{"formula": "Al₂O₃ on (0001)-oriented Al₀.₂₅Ga₀.₇₅N", "case": "O atom (bonded to 2 Al at 1.78 to 1.96 Å and 1 Ga at 1.94 Å; 1.1 Å into the amorphous Al2O3 from the interface at the Ga face (0001) of Al0.25Ga0.75N) in a stack", "xc": "PBEsol ΔSCF on HSE06 geometries", "remark": "atoms' shifts narrowly missed their lab check; one small model of the interface; the glass has partly ordered", "O 1s BE shift (reference: mean peak position inside the amorphous Al₂O₃ film) [eV]": -0.01, "O 1s binding energy shift without final-state screening, measured from the average line inside the amorphous Al₂O₃ [eV]": 0.48, "core-hole screening contribution to the O 1s shift with respect to the average line in the interior of the amorphous Al₂O₃ [eV]": -0.49}
{"formula": "the gas-phase oxygen transfer Ir(C2H4)Cp + N2O → IrO(C2H4)Cp + N2", "xc": "PBE0-D3(BJ)//ωB97X-D3(BJ)", "remark": "the same calculation in ωB97M-V missed its lab check on activation energies; spin-contaminated", "enthalpy of the singlet transition state relative to the separated reactants at 298 K [kJ/mol]": 29.2}
{"formula": "amorphous InZnO_x (In/Zn = 1/1)", "case": "Zn atom (neighbours O at 1.97, 2.00 and 2.07 Å; H at 1.65 Å; nearest metal Zn at 2.67 Å; 1.65 Å from the defect) at interstitial H (charge -1; as H on metal; nearest metals Zn at 1.6 Å, In at 1.9 Å, Zn at 2.4 Å, Zn at 2.7 Å and In at 2.8 Å)", "xc": "LAK on r2SCAN geometries", "remark": "such values missed their lab check; a learned potential made the glass; usually not the lowest form at this charge", "⁶⁷Zn NMR quadrupolar coupling parameter C_Q [MHz]": 35.4, "ηQ": 0.38}
{"formula": "(2×1)-reconstructed Si(100) surface with each dimer atom capped by a single H", "case": "etch step (*Si)2(*SiH)SiH + HCl(g) → (*Si)2SiHCl + *SiH2 (HCl breaking the Si-Si dimer bond; doped with As; As in place of a subsurface Si, two bonds from the site), 1.18 nm² supercell", "xc": "transition-state theory on r2SCAN+rVV10", "remark": "this method missed its lab check on barriers; a state is metallic, and so sensitive to the k-mesh; for very heavy doping, and the dopant's effect is uncertain by about 0.1 eV", "log10 reaction rate (s⁻¹ per free site, from gas, 1 Torr, 25 °C)": -12.4, "log10 reaction rate (s⁻¹ per free site, from gas, 1 Torr, 250 °C)": -5.4, "log10 reaction rate (s⁻¹ per free site, from gas, 1 Torr, 600 °C)": -1.4, "log10 of the elementary-step rate constant in s⁻¹ from the adsorbed state at T = 25 °C": -5.6}
{"formula": "SiFClI⁻(g) → SiFI(g) + Cl⁻(g)", "xc": "ωB97M-V//ωB97X-D3(BJ)", "remark": "not checked against measurements", "E_diss at 0 K [eV]": 2.24}
{"formula": "amorphous phase of In-Ga-Zn-O with 5:1:3 cation stoichiometry", "case": "Zn atom (bonded to 4 O at 1.86 to 2.23 Å), melt-quench model no. 4, without defects", "xc": "HSE06 on r2SCAN geometries", "remark": "such values missed their lab check; a learned potential made the glass", "⁶⁷Zn NMR quadrupolar coupling parameter C_Q [MHz]": 38.5}
{"formula": "rutile (titanium dioxide)", "case": "K at an interstitial site", "xc": "DD-RSH-CAM", "remark": "a lower state may be missing; this method missed its lab check on levels", "emission linewidth at 300 K for hole capture by the 0 charge state [eV]": 0.70}
{"formula": "SiH3SiH adsorbed on Si-terminated Mo3Si(110)", "xc": "RPBE//rev-vdW-DF2", "remark": "the same calculation in rev-vdW-DF2 missed its lab check; an adsorbate has partly split", "formation energy with SiH₄(g) and H₂(g) as reference states [eV]": -1.01}
{"formula": "gas-phase dissociative electron attachment e⁻ + MgCl(OMe) → MgCl + OCH3⁻", "xc": "B2GP-PLYP-D3(BJ)//ωB97X-D3(BJ)", "remark": "not checked against measurements", "thermodynamic threshold energy at 0 K [eV]": 2.53}
{"formula": "Cu₂O(100) with 5.6×10¹⁴ cm⁻² bridging OH (copper native oxide model)", "case": "reaction O-H* + TiCl4 → O-TiCl3* + HCl, 1.43 nm² surface unit cell", "xc": "optB88-vdW//r2SCAN+rVV10", "remark": "not checked against measurements; other bonds change too", "reaction energy from the separated reactants to the adsorbed products [eV]": -1.37, "ΔE_rxn (separated reactants → separated products) [eV]": -0.83, "desorption energy of the gaseous by-product [eV]": 0.54}
{"formula": "antiparallel bilayer of H-MoTe2 midway between AbA BaB and AbA CbC stacking", "case": "stacking listed bottom to top, anions in uppercase", "xc": "LDA", "remark": "not checked against measurements", "relative stacking energy (AbA BaB set to zero) [meV per unit cell]": 53.02, "interlayer distance between facing atomic planes [Å]": 3.546}
{"formula": "ZrCl₄ (zirconium tetrachloride)", "sg": "P2/c, No. 13", "xc": "RPBE//rev-vdW-DF2", "remark": "has imaginary modes; on a k-mesh that can miss the band edges", "calculated band-gap energy [eV]": 3.62}
{"formula": "anatase TiO2 with 2 Ga for Ti and 2 interstitial Li in 8 formula units", "case": "lowest arrangement found, stress-free, space group P-1, the ideal anatase cell's axes a ≤ b", "xc": "PBEsol", "remark": "the same calculation in PBEsol on the r2SCAN+rVV10 structure missed its lab check", "high-frequency dielectric constant along a": 6.17, "clamped-ion permittivity along the b axis": 5.79, "ε∞ along c": 5.54}
{"formula": "bond scission of adsorbed CH₂NC(CH₃)NC that gives CHNC(CH₃)NC* and H* on cobalt (0001)", "xc": "optB88-vdW//rev-vdW-DF2", "remark": "the same calculation in rev-vdW-DF2 missed its lab check", "barrier height from the adsorbed reactant to the transition state [eV]": 0.42}
{"formula": "a-InGaZnO₄ (low density, 4.75 g/cc)", "case": "O atom (bonded to 1 In, 1 Ga and 1 Zn; to 3 In and 1 Zn without the defect; 3.37 Å from the defect) at interstitial H (charge -1; as a hydroxyl; nearest metals Zn at 2.3 Å, In at 2.6 Å, In at 2.7 Å, In at 2.8 Å and Ga at 2.9 Å)", "xc": "LAK on r2SCAN geometries", "remark": "such values missed their lab check; a learned potential made the glass; metals trap two of the electrons, and in HSE06 such forms are almost never as stable as charge +1; includes a lasting rearrangement of the glass", "¹⁷O quadrupole coupling C_Q (eQV_zz/h) [MHz]": -4.88}
{"formula": "SiIOCH₃_ads → SiOCH₃_ads + I_ads on silicon-terminated NbSi₂(10-12)", "xc": "RPBE//rev-vdW-DF2", "remark": "not checked against measurements; the surface itself rearranges", "ΔrE for separately adsorbed species [eV]": -1.10}
{"formula": "aqueous-phase Ge–O bond scission by F⁻ in the Ge(OH)₂F-OSiH₃ model cluster for the oxide of SiGe", "case": "3 added explicit waters, c(etchant) = 1 mol/L, along the associative path", "xc": "ωB97M-V/SMD//B3LYP-D4", "remark": "this method missed its lab check", "activation free energy at 25 °C (largest rise from the reactants or any earlier minimum) [kJ/mol]": 55.5, "log10 k (Eyring, per bond, k in s⁻¹, 25 °C, 1 M etchant)": 3.1, "Eyring log(k2/M⁻¹ s⁻¹) per bond at 25 °C and infinite dilution": 7.2}
{"formula": "NiAl (nickel monoaluminide)", "sg": "Pm-3m, No. 221", "case": "unsupported (110) film with a thickness of 0.61 nm, made, 3 atomic layers thick, top surface covered by an ordered hydrogen overlayer at 8.6 atoms nm⁻², T = 300 K, current ∥ [1-10]", "xc": "PBEsol on rescaled r2SCAN geometries", "remark": "not checked against measurements", "G_ball/W (ΔEF = -0.2 eV) [G₀/nm]": 5.41, "G_ball/W (ΔEF = -0.1 eV) [G₀/nm]": 5.87, "G_ball/W (ΔEF = +0.1 eV) [G₀/nm]": 6.54, "G_ball/W (ΔEF = +0.2 eV) [G₀/nm]": 6.20}
{"formula": "zinc-blende AlAs", "sg": "F-43m", "case": "C on Al's site, neutral, 1 unpaired electron, 1e20 defects/cm³", "xc": "HSE06 (partly with r2SCAN force constants) + T-matrix and Boltzmann transport", "remark": "the same calculation in r2SCAN missed its lab check; leaves out scattering by the defect's spin or reorientation; the change in the bonds probably reaches beyond the atoms calculated; from a small supercell, whose images affect the defect strongly", "lattice thermal conductivity κL at 200 K [W m⁻¹ K⁻¹]": 76.6, "lattice thermal conductivity κL at 400 K [W m⁻¹ K⁻¹]": 42.7, "lattice thermal conductivity κL at 600 K [W m⁻¹ K⁻¹]": 29.5}
{"formula": "Cl adsorbed on the clean m-ZrO₂(-111) surface", "case": "0.75 adsorbates per nm²", "xc": "rev-vdW-DF2//r2SCAN+rVV10", "remark": "not checked against measurements", "Ead (negative values indicate attraction to the surface) [eV]": -1.46, "adsorption energy relative to ½ Cl₂ [eV]": -0.04}
{"formula": "rock salt-type AlN:Zn,Ti (4.17% Zn, 4.17% Ti, relative to all cations)", "case": "σ = 0, single SQS configuration, Al₄₄Zn₂Ti₂N₄₈", "xc": "HSE06 on r2SCAN+rVV10 geometries", "remark": "not checked against measurements", "VBO vs. wurtzite phase, anion-site alignment [eV]": 0.62, "CBM offset from the wurtzite phase with alignment at the anions [eV]": -0.69}
{"formula": "gaseous ZrCpF3⁻", "case": "doublet, anion of: (cyclopentadienyl)trifluorozirconium", "xc": "ωB97X-D3(BJ)", "largest F–Zr–F bond angle [deg]": 130}
{"formula": "gas-phase dissociative ionization e⁻ + Cp → C5H4⁺ (SMILES [C]1C=CC=C1) + H + 2 e⁻", "case": "parent molecule: cyclopentadienyl radical", "xc": "PBE0-D3(BJ)//ωB97X-D3(BJ)", "remark": "not checked against measurements", "thermodynamic threshold energy at 0 K [eV]": 13.20}
{"formula": "gaseous FeI2", "case": "name: iron diiodide", "xc": "ωB97M-V//ωB97X-D3(BJ)", "remark": "not checked against measurements", "adiabatic electron affinity (EA_a) [eV]": 2.51}